At the PBEsol level, ε-Ag3Sn (Pmmn) (+1.5% biaxial strain in the (010) plane) (remark: doubtful) shows a strain energy E$_{s}$ of 3.656 meV per atom. At the LDA level, GeBiSbTe4 (R3m, no. 160) (ε = +1.6% along [1-100], all other strain components zero) shows a strain energy E$_{s}$ of 1.812 meV per atom and a uniaxial tensile stress (negative in compression) of 1.233 GPa. According to SevenNet-l3i5 (machine-learned potential), ReNbB (Fmmm) (+1.5% [001] uniaxial strain) has a strain energy E$_{s}$ of 2.275 meV per atom and a uniaxial tensile stress (negative in compression) of 3.839 GPa. According to MACE-MPA-0+D3(BJ) (machine-learned potential), LuY$_{2}$LaO$_{6}$ (Pm) (under +4.5% shear between [001] and [010]) has a strain energy E$_{s}$ of 4.509 meV per atom and a τ of 2.287 GPa. At the PBEsol level, chalcopyrite SnZnSb$_{2}$ (+1.6% [001] uniaxial strain) shows a strain energy E$_{s}$ of 1.097 meV per atom and a uniaxial tensile stress (negative in compression) of 0.750 GPa. According to PBE, Cd4S3Se (Amm2) (+3% uniaxial strain along [010], other dimensions held) has a strain energy E$_{s}$ of 5.001 meV per atom and a uniaxial tensile stress (negative in compression) of 2.249 GPa. At the PBEsol level, Ge$_{2}$NPO (Cc) (biaxial ε$_{∥}$ = +3.6%, (001) plane) shows a strain energy E$_{s}$ of 14.20 meV per atom and a direction-averaged in-plane stress σ$_{ip}$ (positive for tension) of 3.847 GPa. At the r2SCAN level, SnTiBa$_{2}$O$_{6}$ (P4/mmm) (biaxial ε$_{∥}$ = -1%, (110) plane) shows a strain energy E$_{s}$ of 3.155 meV per atom and a direction-averaged in-plane stress σ$_{ip}$ (positive for tension) of -3.492 GPa. According to LDA, ordered Al$_{0.75}$Ga$_{0.25}$Sb$_{0.5}$As$_{0.5}$ (Cmm2) (biaxial ε$_{∥}$ = +3.6%, (001) plane) has a strain energy E$_{s}$ of 19.11 meV per atom and a direction-averaged in-plane stress σ$_{ip}$ (positive for tension) of 3.238 GPa. According to SevenNet-0 (machine-learned potential), Hf$_{3}$SiO$_{8}$ (Immm) (-1.6% [010] uniaxial strain) has a strain energy E$_{s}$ of 3.651 meV per atom and a uniaxial tensile stress (negative in compression) of -6.478 GPa. According to GFN1-xTB (tight binding), a 2D sheet of PbSe (biaxial strain ε$_{∥}$ = +2.4%) has a strain energy E$_{s}$ of 14.92 meV per atom and a mean in-plane stress (σ$_{xx}$ + σ$_{yy}$)/2 (negative in compression) of 2.289 N/m. At the LAK level, MnFe$_{2}$ (I4/mmm) (-4.5% [110] uniaxial strain) (remark: doubtful) shows a strain energy E$_{s}$ of -3.704 meV per atom and a uniaxial tensile stress (negative in compression) of 1.306 GPa.